Formula; Symmetry; System; Functional; Remark; Result; measured
molybdomenite (lead selenite); -; nanosheet, 3 layers; rVV10; -; "average nearest-neighbor distance 1.880 Å; geometric thickness (center to center of the outermost atoms) 11.55 Å; mean interlayer distance 4.209 Å"; -
gamma-InSe; R3m; neutral In vacancy (site 2 of 2), 28-atom cell; r2SCAN+D3(BJ); -; "average outward displacement of the defect's nearest neighbors -0.758 Å; largest displacement of a host atom 1.340 Å"; -
hexagonal AgTi3; P6_3/mmc; neutral N interstitial, 24-atom cell; GGA-PBEsol; -; largest displacement of a host atom 0.044 Å; -
tetragonal cesium superoxide; I4/mmm; neutral Cs vacancy, under -2% of biaxial strain in the (001) plane, 24-atom cell; GGA-PBEsol; -; "average outward displacement of the defect's nearest neighbors 0.054 Å; largest displacement of a host atom 0.133 Å"; -
RuNiSi4; -; (101) film, about 13 Å thick ({111} on the underlying cubic axes); GGA-PBEsol; -; "lattice parameter a 3.840 Å; lattice parameter b 6.826 Å; average nearest-neighbor distance 2.306 Å; geometric thickness (center to center of the outermost atoms) 10.75 Å"; -
Heusler Co2MnGa; Fm-3m; -; r2SCAN meta-GGA; -; net magnetic moment μ 1.1 μ_B/atom; saturation moment per atom = 1.02 μB
orthorhombic ClO2PbSb (100); Cmcm; 11.4 Å film; HSE06 hybrid DFT; -; ionisation energy 6.8 eV; -
CdZn5Se6; P3m1; -; SevenNet-0 (machine-learned potential); -; volume 25 A^3/atom; -
tetragonal Cd2Co3Cu3N2; P-4m2; -; revPBE; -; "electronic density of states near the Fermi level (within about 0.4 eV) 0.599 states/eV per atom; spin polarization near the Fermi level -46.05 %; highest spin moment of any atom 1.008 Bohr magnetons"; -
orthorhombic Mo2Si6W (001); C222; 6.5 Å film; GGA-PBE; -; vacuum work function 4.2 eV; -
tetragonal C2MoSi; P-4m2; substitutional Al impurity at the Mo site, 1 in 8; DFT-LDA; -; electronic density of states near the Fermi level (within about 0.4 eV) 0.589 states/eV per atom; -
HfSnO4; P21/m; neutral O vacancy (next to 1 Hf and 3 Sn), 24-atom cell; HSE06@PBE; -; "calculated largest gap near EF 2.869 eV; calculated energy of the lowest unoccupied state relative to the highest occupied state 2.869 eV"; -
MnP-type nickel germanide (100); -; 8.1 Å film; revPBE; -; vacuum work function 4.5 eV; -
cubic calcium fluoride; Fm-3m; substitutional O impurity at the F site, 1 in 16; PBE0; doubtful: the cells may differ in a second way, such as a distortion that only some of them made, so their differences needn't come from the stated change; "calculated largest gap near EF 6.534 eV; calculated energy of the lowest unoccupied state relative to the highest occupied state 0.000 eV"; undoped CaF2 (fluorite, Fm-3m): band gap = 12.2 eV (low temperature)
trigonal ISi2Y3; P-3m1; neutral H interstitial, 24-atom cell; GGA-PBE; -; electronic density of states near the Fermi level (within about 0.4 eV) 0.291 states/eV per atom; -
Li3Pb; Fm-3m; Bi substituting for Pb, 1 in 8; GGA-PBEsol; doubtful; substitutional energy -0.7 eV; -
hexagonal AlC2TaTi2; P6_3/mmc; substitutional Mg impurity at the Ti site, 25% Mg; GGA-PBEsol; -; "lattice parameter a 3.101 Å; cell parameter along the c axis 18.92 Å; avg. dopant–NN distance (3 neighbors) 2.206 Å; relative change in volume per atom 2.895 %"; -
monoclinic TaW (010); P2/m; 20.4 Å film; GGA-PBEsol; -; electronic density of states near the Fermi level (within about 0.2 eV) 0.801 states/eV per atom; -
orthorhombic MoNbSe8W2; Pmm2; -; PBE+D3(BJ); -; "lattice parameter a 3.318 Å; lattice parameter b 12.64 Å; cell parameter along the c axis 5.748 Å"; -
monoclinic BiGe2Sb3Se3Te5; Cm; -; GGA-PBEsol; -; ΔHf -0.1 eV/atom; -
anatase HfO2; I41/amd; (110) surface, 5.7 Å film; DFT-LDA; -; electron affinity (EA) 3.4 eV; HfO2 (phase not stated): electron affinity = 2.7 eV
iron phosphorus trisulfide; -; neutral P vacancy in a sheet, 30-atom cell; HSEsol; -; electron affinity (EA) 4.4 eV; -
rhombohedral Pb4SeSnTe4 (11-20); R3m; 9.1 Å film; PET-OMAD-S (machine-learned potential); -; surface energy per unit area 0.3 J m-2; -
HfZrTi2Si4; Pm; -; GGA-PBE; -; ΔHf -0.8 eV/atom; -
rhombohedral C5Hf2NbTa2; R-3m; -; PET-OMAD-S (machine-learned potential); -; "C44 206.4 GPa; ν_VRH 0.240"; -
rhombohedral ordered Ga0.25Al0.75Sb (11-20); R3m; 11.0 Å film; GGA-PBE; -; surface energy per unit area 0.5 J m-2; -
rhombohedral BiSSbTe2; R3m; -; PBE+D3(BJ); -; bulk elastic modulus 40 GPa; -
trigonal MgS6Zn5; P3m1; -; GGA-PBE; -; "lattice parameter a 3.874 Å; cell parameter along the c axis 19.04 Å"; -
orthorhombic CuNi2Sn; Amm2; -; GGA-PBEsol; -; electronic density of states near the Fermi level (within about 0.4 eV) 0.614 states/eV per atom; -
monoclinic Al4N6ScY; Pm; -; PW91; doubtful: it includes the strain energy of another functional's geometry; energy relative to the composition-weighted average of YSc5N6 and YAl5N6 in their P2/m forms 84.00 meV per atom; -
O1-NiO2; P-3m1; sheet, 1 layer; vdW-DF; -; ΔHf -0.8 eV/atom; -
rhombohedral ordered In0.8Ga0.2As0.4Sb0.6 (11-20); R3m; 6.7 Å film; GGA-PBE; doubtful: it includes the strain energy of another functional's geometry; surface energy per unit area 0.4 J m-2; -